DFT results

SnAl2ZnO6 (space group #164), +2.4% biaxial strain in the (0001) plane by rev-vdW-DF2 -> lowest optical phonon at the zone centre (negative if imaginary) 55.74 cm⁻¹
NbLaBa2O6 (space group #12), +2% uniaxial strain along [100], other dimensions held by PET-MAD-S 1.6 (machine-learned potential) -> lowest optical phonon at the zone centre (negative if imaginary) 45.60 cm⁻¹
Pd2CoFe3 (space group #123), on the lattice of Fe3CoNi2 by MACE-MPA-0 (machine-learned potential) -> lowest optical phonon at the zone centre (negative if imaginary) 93.80 cm⁻¹
ordered PbSnSeS0.5Te0.5 (space group #8), +2% biaxial strain in the (001) plane by PET-OMat-S (machine-learned potential) -> lowest optical phonon at the zone centre (negative if imaginary) -38.32 cm⁻¹
alpha-tantalum hemicarbide (space group #164), +1.2% shear strain between [11-20] and [1-100] by HSE06 hybrid DFT -> lowest optical phonon at the zone centre (negative if imaginary) 130.4 cm⁻¹
BiRhSe (space group #198), on the lattice of RhSbSe by DFT (PBEsol) -> lowest optical phonon at the zone centre (negative if imaginary) 78.73 cm⁻¹
AlGa2As3 (space group #119), at 1 GPa by r2SCAN meta-GGA -> lowest optical phonon at the zone centre (negative if imaginary) 73.31 cm⁻¹, mean lattice thermal conductivity at 300 K 37.59 W/(m K), lattice thermal conductivity across the c axis at 300 K 40.83 W/(m K), mean lattice thermal conductivity at 300 K with a single isotope of each element 38.25 W/(m K)
In2Hf2N (space group #166), at 4 GPa by PET-OMAD-S (machine-learned potential) -> lowest optical phonon at the zone centre (negative if imaginary) 66.61 cm⁻¹